{"formula": "trigonal Ta2WS4Se2", "sg": "P3m1", "xc": "rVV10", "density of electronic states g(E) within roughly 0.2 eV on either side of the Fermi level [states/eV per atom]": 0.629}
{"formula": "triclinic C26H26S2", "sg": "P-1", "case": "at 4 GPa", "xc": "rVV10", "remark": "without LO-TO splitting", "ω_max(Γ) [1/cm]": 3180}
{"formula": "niobium(IV) sulfide (NbS2)", "case": "two-dimensional crystal, +2% uniaxial strain in its plane, at right angles to a shortest lattice vector", "xc": "GFN1-xTB (tight binding)", "density of electronic states g(E) within roughly 0.2 eV on either side of the Fermi level [states/eV per atom]": 1.204, "total energy per atom referenced to zero strain [meV per atom]": 1.774, "uniaxial membrane stress (negative in compression) [N/m]": 0.776}
{"formula": "tetragonal Ga8As7Sb", "sg": "I-42m", "xc": "PET-OMat-S (machine-learned potential)", "cell volume per atom [A^3/atom]": 25}
{"formula": "tetragonal Ir2CuZn5 intermetallic", "sg": "I4/mmm", "xc": "vdW-DF-C09", "theoretical band gap E_g [eV]": 0.0}
{"formula": "tetragonal SnPtS4 (tin platinum sulfide)", "sg": "P-4m2", "xc": "DFT-LDA", "theoretical band gap E_g [eV]": 1.2}
{"formula": "rhombohedral Rb3TeO3F3", "sg": "R3", "case": "on the lattice of Cs3TeO3F3", "xc": "GAM", "theoretical band gap E_g [eV]": 2.2}
{"formula": "tetragonal TaPd9Ga2 intermetallic", "sg": "P4/mmm", "xc": "r²SCAN", "density of electronic states g(E) within roughly 0.4 eV on either side of the Fermi level [states/eV per atom]": 0.434}